When S$_\text{Se}$ (site 2 of 4) in monoclinic Hf$_{2}$ZrSnSe$_{8}$ in #10 (1 out of 16) is calculated with r2SCAN+D3(BJ) (remark: doubtful: it includes the strain energy of another functional's geometry), the substitution energy E$_{sub}$ is -0.40 eV.

When Ca substituting for Co in delafossite PdCoO2 in R-3m (1 in 7) is calculated with DFT (PBEsol), the substitution energy E$_{sub}$ is -1.97 eV.

When Al$_\text{Zn}$ in monoclinic Cu$_{2}$ZnSnO$_{4}$ in #12 (1 out of 4) is calculated with HSE06 hybrid DFT, the substitution energy E$_{sub}$ is -2.27 eV.

When Sn$_\text{Si}$ (4-fold site) in orthorhombic Ce$_{2}$Si$_{7}$ in #65 (1 out of 28) is calculated with DFT (PBEsol), the substitution energy E$_{sub}$ is 0.85 eV.

When N substituting for O (site 1 of 3) in K2S2O5 in P21/m (1 in 20) is calculated with DFT (PBEsol), the substitution energy E$_{sub}$ is 4.30 eV.

When Co substituting for Al in B2 IrAl in Pm-3m (1 in 16) is calculated with r2SCAN+rVV10, the substitution energy E$_{sub}$ is 1.76 eV.

We ran r2SCAN+rVV10 on Ni substituting for Cu in YCu6O8Cl in Fm-3m (1 in 12) and found that its substitution energy E$_{sub}$ is -0.57 eV.

When Pb substituting for Ti (next to 6 N) in Ti5Al2CN2 in R-3m (1 in 20) is calculated with DFT (PBEsol), the substitution energy E$_{sub}$ is 9.85 eV.

We ran PET-OMat-S (machine-learned potential) on Al substituting for As in Ta5As2P3 in P-6m2 (1 in 6) and found that its substitution energy E$_{sub}$ is 1.90 eV.

We ran r2SCAN+SOC on Ag$_\text{Cu}$ (8-fold site) in orthorhombic YCu$_{3}$Ga$_{2}$ in #65 (1 out of 18) (remark: doubtful: it includes the strain energy of another functional's geometry) and found that its substitution energy E$_{sub}$ is 0.50 eV.

When Sb$_\text{Se}$ in tetragonal ZnIr$_{2}$Se$_{4}$ in #141 (1 out of 16) is calculated with DFT-LDA, the substitution energy E$_{sub}$ is 1.10 eV.

When Au$_\text{Pt}$ (next to 4 Co, 4 Mn, 2 Ni and 2 Pt) in monoclinic Mn$_{3}$Co$_{2}$Pt$_{2}$Ni$_{5}$ in #6 (1 out of 4) is calculated with DFT (PBEsol), the substitution energy E$_{sub}$ is 0.78 eV.

We ran rMS-RPBEl on As$_\text{Pd}$ in Pd (1 out of 27) and found that its substitution energy E$_{sub}$ is -1.32 eV.

When vanadium on the Nb site in trigonal NbS in #156 (1 out of 18) is calculated with r2SCAN+D3(BJ), the substitution energy E$_{sub}$ is 0.29 eV.

We ran PET-OMAD-S (machine-learned potential) on Pd$_\text{Ir}$ (next to 6 Ir and 6 Ta) in tetragonal Ta$_{4}$Ir$_{5}$ in #139 (1 out of 15) and found that its substitution energy E$_{sub}$ is 0.55 eV.

We ran r2SCAN meta-GGA on Cl substituting for O (site 2 of 4) in SrCaRu2O6 in Amm2 (1 in 18) and found that its substitution energy E$_{sub}$ is 2.68 eV.

We ran PET-OMat-S (machine-learned potential) on C$_\text{N}$ (next to 3 Ti and 3 Zr) in rhombohedral ZrTi$_{2}$VN$_{4}$ in #166 (1 out of 16) and found that its substitution energy E$_{sub}$ is 1.69 eV.

When Cl substituting for Te (site 1 of 3) in TiSn3S4Te4 in Cm (1 in 8) is calculated with r2SCAN meta-GGA, the substitution energy E$_{sub}$ is -1.54 eV.

We ran DFT (PBEsol) on Pb$_\text{Al}$ in tetragonal AlB$_{2}$As$_{3}$ in #119 (1 out of 9) and found that its substitution energy E$_{sub}$ is 2.78 eV.

We ran r2SCAN+SOC on Bi substituting for Si (next to 1 Mo, 5 Si, 2 V and 2 W) in V2WMoSi8 in P2/m (1 in 16) (remark: doubtful: it includes the strain energy of another functional's geometry) and found that its substitution energy E$_{sub}$ is 3.66 eV.

We ran PET-OMat-S (machine-learned potential) on Ba substituting for La in LaRu2AlO6 in Pmn21 (1 in 4) and found that its substitution energy E$_{sub}$ is 2.95 eV.

We ran MACE-MPA-0 (machine-learned potential) on Ir$_\text{Pt}$ in cubic Pt$_{2}$Al in #225 (1 out of 16) and found that its substitution energy E$_{sub}$ is 0.94 eV.

When Zr$_\text{Hf}$ in tetragonal HfTi$_{4}$C$_{2}$N$_{3}$ in #107 (1 out of 5) is calculated with HSE06 hybrid DFT, the substitution energy E$_{sub}$ is 0.09 eV.

We ran MACE-MPA-0 (machine-learned potential) on Fe$_\text{Ta}$ (site 2 of 2) in monoclinic TaSe$_{3}$ in #11 (1 out of 8) (remark: doubtful: it includes the strain energy of another functional's geometry) and found that its substitution energy E$_{sub}$ is 2.65 eV.

We ran GAM on Ta substituting for Sc in Sc2IrAl in Fm-3m (1 in 16) (remark: doubtful: it includes the strain energy of another functional's geometry) and found that its substitution energy E$_{sub}$ is 1.09 eV.

We ran TM on Ga substituting for Sn (next to 3 S and 3 Se) in Pb3Sn3S4Se2 in P-1 (1 in 9) (remark: doubtful: it includes the strain energy of another functional's geometry) and found that its substitution energy E$_{sub}$ is 0.84 eV.

When S substituting for N (next to 2 Hf, 2 Ta and 2 Zr) in HfZr3Ta2N6 in Cm (1 in 18) is calculated with HSE06 hybrid DFT (remark: doubtful: it includes the strain energy of another functional's geometry), the substitution energy E$_{sub}$ is 2.73 eV.

We ran PET-MAD-S 1.6 (machine-learned potential) on As$_\text{Ir}$ in cubic IrO$_{2}$ in #205 (1 out of 16) and found that its substitution energy E$_{sub}$ is 0.37 eV.

When Co$_\text{Si}$ in hexagonal Hf$_{5}$Si$_{3}$ in #193 (1 out of 12) is calculated with PET-OMat-S (machine-learned potential), the substitution energy E$_{sub}$ is 1.41 eV.

When Ge substituting for Ga (site 4 of 6) in Ga6N3As2Sb in Cm (1 in 18) is calculated with MACE-MPA-0 (machine-learned potential), the substitution energy E$_{sub}$ is 0.80 eV.

We ran SevenNet-l3i5 (machine-learned potential) on Al substituting for Ge (site 1 of 5) in Ti4GaGe7 in C2 (1 in 28) and found that its substitution energy E$_{sub}$ is -0.13 eV.

When Be substituting for Mg in orthorhombic MgSiN2 in Pna21 (1 in 8) is calculated with DFT (PBEsol) (remark: doubtful: the cell isn't fully relaxed), the substitution energy E$_{sub}$ is 0.49 eV.